Simulation summary

HSE06 ΔSCF on r2SCAN+rVV10 geometries run on dehydrated amorphous SiO2 surface exposing strained silicon atoms and bearing 1.4 free OH groups per square nanometer, N atom (bonded to H, C and Si; accepting an H bond from O, donating an H bond to O) of intact adsorbed SiH2(NHtBu)2, coverage 0.69 per nm² (remark: its lab check passed, but had no case like this; one small patch, and a learned potential made the glass; the surface is metastable, as it has a lower form) finished: binding energy Eb of the nitrogen 1s level with respect to the vacuum level of the surface without adsorbates (calibrated to one measured line) = 404.77 eV
ωB97X-D3(BJ) run on transition state for gas-phase ligand exchange between WOF4 and SiH2I2 to give WOF3I and SiH2FI, singlet path finished: Si-F distance (forming bond) = 1.78 Å, Mayer's bond order for the nascent silicon-fluorine bond = 0.63
PBEsol on r2SCAN geometries run on initially clean MgO(100) in which O is replaced by 2 Cl, 5.7 per square nanometre, recoil ejection of MgCl from the surface, kick along the outward normal to the group MgCl as a whole with ligands that it shared with its neighbours, which has 5 Mg-Cl and 1 Cl-Mg bonds to the surface and whose Mg lies 1.42 Å below the highest atom, 1.41 nm² cell at 0 K (remark: not checked against measurements) finished: unrelaxed removal energy of neutral MgCl (all atoms fixed) = 7.16 eV
r2SCAN+rVV10 run on clean monoclinic HfO2(-111) surface, band of the torsion of CH3 bonded to N (the 3rd highest in wavenumber of 3 such; one mode per cell) at the reacting site after the step SiMe2(NMe2)2 → SiMe2(NMe2)* + NMe2*, 1.3 nm² cell (remark: not checked against measurements; the product may have lower forms; less sure, as it couples to atoms that were held) finished: IIR per cell (E ⊥ surface) = 1.2 km/mol
r2SCAN run on amorphous In-Ga-Zn oxide (In:Ga:Zn = 2:1:3), O atom (bonded to 2 In and 2 Zn; 3.33 Å from the defect) at interstitial H (charge +1; as a hydroxyl; nearest metals Ga at 2.4 Å, In at 2.5 Å, Zn at 2.6 Å, Zn at 2.7 Å and In at 3.2 Å) (remark: not checked against measurements; a learned potential made the glass; includes a lasting rearrangement of the glass; without the cell's charged background, about 0.2 eV higher per unit of positive charge; with the core hole its sign may differ) finished: initial-state O 1s core-level binding energy shift relative to the O average in the defect-free film = -0.25 eV, O 1s BE shift (initial state only, same atom, defective minus pristine) = -0.01 eV
harmonic transition-state theory on RPBE//rev-vdW-DF2 run on H transfer from adsorbed SiH2I2 to the surface, leaving adsorbed SiHI2, on Si-terminated C54-TiSi2(111) already bearing 4.4 CH3CH(CH3)O per square nanometer, 1.36 nm² cell (remark: the layer has a lower arrangement that the search missed; the surface itself rearranges; counts from the reactant's rearranged layer; the top may be too high, as its layer is in a higher form than the reactant's; the search may have missed a lower arrangement of the layer) finished: log₁₀ of the reaction probability per gas-surface collision at 300 °C, without blocking by the layer = -37.4
HSE06 on r2SCAN geometries run on amorphous In-Ga-Zn-O (In:Ga:Zn = 1:2:1), Ga atom (bonded to 4 O; 3.91 Å from the defect) at an O vacancy (charge +2; the missing O was bonded to 1 In, 1 Ga and 1 Zn; nearest metals In at 2.1 Å, Zn at 2.3 Å, Ga at 2.6 Å, Ga at 3.7 Å and Ga at 3.9 Å) (remark: such values missed their lab check; a learned potential made the glass) finished: gallium-71 quadrupolar coupling C_Q = -14.0 MHz
PBEsol on HSE06 geometries run on 4H-silicon carbide, C_Si-Cl_C complex, 4H polytype, charge +2, spin 1/2, on the hexagonal site of Si and the quasi-cubic site of C, about Cs symmetry, nucleus: Si with 4 C at 1.87 to 1.91 Å, 2.61 Å from the atom with the most spin, mean of 2 alike (remark: the isotropic part lacks core polarization) finished: ²⁹Si Fermi contact term = -49.5 MHz, anisotropic HF interaction constant b for ²⁹Si (defined by A∥ = a + 2b) = -3.06 MHz
RPBE ΔSCF on r2SCAN+rVV10 geometries run on Ru(0001) with a quarter monolayer of atomic oxygen adsorbed at hcp hollows in a (2×2) arrangement, C atom (in a molecule with no bond to the surface; bonded to 3 H and O) of intact adsorbed SiMe3(OMe), coverage 0.99 per nm² (remark: its lab check passed, but had no case like this) finished: C 1s core-level binding energy (CLBE, Fermi-level reference, aligned to one measured peak) = 286.08 eV
r2SCAN run on Mo (Im-3m), Si-F pair (Si on Mo's site and F off-centre on a vacant Mo site), 108-site supercell, 2.65 Å apart, on lattice sites 2.73 Å apart, sharing no host neighbours, F beside 4 Mo (remark: this method missed its lab check on indium's pairs in Cu and Ag; may include binding to the vacancy beside F) finished: binding energy of the complex (positive if association is favoured) = 0.322 eV
dielectric-dependent r2SCAN hybrid on r2SCAN geometries run on Si (silicon) (Fd-3m, cubic), Ir_Si at the 90° Shockley partial, Burgers vector 1/6⟨112⟩, line along ⟨110⟩, glide plane (111), core structure: glide set, with the double-period reconstruction, one defect per 15.4 Å of line (remark: the same calculation in r2SCAN missed its lab check) finished: segregation energy from the bulk (charge state +1) to the dislocation core (charge state -1), Fermi level at mid-gap, sign chosen so that positive means attraction = 0.78 eV
rev-vdW-DF2 run on bare Ni(111) surface, ordered monolayer of the carboxylic acid C13H23F3O2 (R-COOH → RCOO* + ½ H2, R = 12,12,12-trifluorododecyl), 3.85 molecules per nm², 1 per cell (remark: this kind of calculation missed its lab check; such tilts were far too large) finished: chain tilt angle from the surface normal = 48 deg
binary-encounter-Bethe (BEB) theory on G0W0 levels//ωB97X-D3(BJ) run on gaseous IrCl3(NH2), name: amidotrichloroiridium (remark: not checked against measurements) finished: total electron ionization cross section at 70 eV = 19.3 Å², total electron ionization cross section at 100 eV = 18.6 Å², total electron ionization cross section at 200 eV = 14.6 Å², total electron ionization cross section at 500 eV = 8.50 Å², total electron ionization cross section at 1000 eV = 5.13 Å²
transition-state theory on rev-vdW-DF2//r2SCAN+rVV10 run on hydroxylated ZrO2(001) of the monoclinic phase, with 7.5 bridging OH groups per nm², reaction O-AlMe(OiPr)* + H2O → O-Al(OH)(OiPr)* + CH4 (co-reactant's ligand exchange; following O-H* + AlMe2(OiPr) → O-AlMe(OiPr)* + CH4; the grafted Al is bonded to two O and one OH of the surface), 1.07 nm² cell (remark: r2SCAN+rVV10 missed its lab check on barriers) finished: lg(r/s⁻¹) per vacant site for reaction from the gas phase at 200 °C and 1 Torr = 1.9, lg(r/s⁻¹) per vacant site for reaction from the gas phase at 300 °C and 1 Torr = 1.8, lg(r/s⁻¹) per vacant site for reaction from the gas phase at 400 °C and 1 Torr = 1.7, log10(kf/s⁻¹) at 100 °C starting from the adsorbed pre-reaction complex = 2.1, log10(kf/s⁻¹) at 200 °C starting from the adsorbed pre-reaction complex = 4.2, log10(kf/s⁻¹) at 300 °C starting from the adsorbed pre-reaction complex = 5.6
ωB97M-V/SMD//B3LYP-D4 run on second transition state in the aqueous cleavage of the Si-O bond of SiF3-OHf(OH)3 (a cluster model of a silicate of Hf) by H3PO4, 3 further explicit waters, etchant at 1 mol/L, associative path; at this point: H transfer finished: Si–O(leaving group) Wiberg bond index = 0.68, IAO-derived charge of the silicon center = 2.01 e, intrinsic atomic orbital (IAO) charge of the departing oxygen = -0.91 e
r2SCAN on HSE06 geometries run on α-aluminium oxide (R-3c, rhombohedral), Si_Al-Zr_Al complex, charge -1, spin 1/2, about C1 symmetry, nucleus: O with 2 Al at 1.73 to 1.74 Å and 1 Zr at 2.10 Å, 2.1 Å from the atom with the most spin (remark: this charge is never the stable one) finished: ¹⁷O quadrupole coupling constant = -2.58 MHz, spin-up minus spin-down electron count in the atom's Voronoi cell = 0.056 electrons
PBEsol run on Zn_5 on clean GaN(10-10), unreacted with the surface (remark: the same calculation in r2SCAN+rVV10 missed its lab check) finished: relative energy of the upright or heaped isomer with respect to the flat-lying isomer = 1.04 eV
LAK on r2SCAN geometries run on amorphous In-Ga-Zn-O (In:Ga:Zn = 1:1:4), O atom (bonded to 1 In, 1 Ga and 2 Zn; 3.79 Å from the defect) at an O vacancy holding two H (charge +2; as one H on metal and a hydroxyl; the missing O was bonded to 2 In and 2 Zn; nearest metals In at 1.9 Å, Zn at 2.1 Å, Zn at 2.2 Å, Ga at 3.1 Å and In at 3.2 Å) (remark: such values missed their lab check; a learned potential made the glass) finished: ¹⁷O quadrupole coupling constant (C_Q) = 2.98 MHz
r2SCAN+rVV10 run on polar orthorhombic (Pca21) Hf0.5Zr0.5O2 with Mg on 3.12% of the cation sites and W on 3.12% of the cation sites, stress-free, one quasi-random Hf15Zr15MgWO64 cell, uniform polarization reversal through the tetragonal structure (remark: the tetragonal structure is no minimum here, so the path may pass by others) finished: average anion displacement during polarization switching, measured against the cations = 0.564 Å, mean effective charge of an anion over its switching displacement = -1.96 e
LAK with a full core hole on r2SCAN geometries run on amorphous InGaZnO4 of low density (4.75 g/cm³), O atom (neighbours Ga at 1.85 Å (which has 5 O), Ga at 1.90 Å (5 O), Ga at 1.91 Å (5 O)), defect-free, quenched sample 5, 1 eV broadening, energy scale calibrated to ZnO's measured peak (remark: such values missed their lab check; a learned potential made the glass) finished: O K-edge absorption threshold (taken at a cross-section of 0.25 Mb) = 532.95 eV, centroid energy of the O K-edge absorption spectrum between 528 and 548 eV = 539.12 eV, X-ray absorption peak energy Ep (O K edge, 1st of 3 peaks) = 534.9 eV, energy position of oxygen K-edge XANES peak 2 of 3 = 536.9 eV, O K-edge XANES peak position (peak 3 of 3) = 546.4 eV
r2SCAN+rVV10 run on HfO2:Sn (Pca2₁, Sn on 6.25% of cation sites), clamped to the polar phase's (111) plane at 0% biaxial strain, in its own lowest orientation, one quasi-random Hf30Sn2O64 cell (remark: not checked against measurements) finished: total energy relative to the ferroelectric orthorhombic (Pca2_1) film = 0.0 meV per formula unit
LAK with a full core hole on r2SCAN geometries run on amorphous In-Ga-Zn oxide (In:Ga:Zn = 5:1:6), O atom (neighbours Zn at 1.96 Å (which has 4 O), Zn at 2.02 Å (4 O), Zn at 2.08 Å (3 O), In at 2.26 Å (6 O); 2.35 Å from the defect) at an O vacancy (charge 0; the missing O was bonded to 4 Zn; nearest metals Zn at 1.6 Å, Zn at 1.6 Å, Zn at 1.7 Å, Zn at 2.1 Å and Ga at 3.5 Å), 1 eV broadening, energy scale calibrated to ZnO's measured peak (remark: such values missed their lab check; a learned potential made the glass) finished: O K-edge absorption threshold (taken at a cross-section of 0.25 Mb) = 531.91 eV, centroid energy of the O K-edge absorption spectrum between 528 and 548 eV = 538.21 eV, X-ray absorption peak energy Ep (O K edge, 1st of 3 peaks) = 534.0 eV, energy position of oxygen K-edge XANES peak 2 of 3 = 538.6 eV, O K-edge XANES peak position (peak 3 of 3) = 543.8 eV
r2SCAN run on W (tungsten) (Im-3m, cubic), vacancy-assisted Cd migration, on W's site, paired with a vacancy of W (remark: not checked against measurements) finished: barrier to long-range 3D migration = 2.09 eV, energy of the highest solute–vacancy exchange transition state above the lowest-energy solute–vacancy pair = 0.56 eV, vacancy–solute binding energy, positive for attraction = 0.70 eV
CCSD(T)//ωB97X-D3(BJ) run on the gas-phase oxidative addition Rh(CH2CHCH2)(CO) + H2S → RhH(CH2CHCH2)(SH)(CO) (remark: the same calculation in ωB97M-V missed its lab check on transition metals' reaction enthalpies) finished: 298 K reaction enthalpy = -94.4 kJ mol⁻¹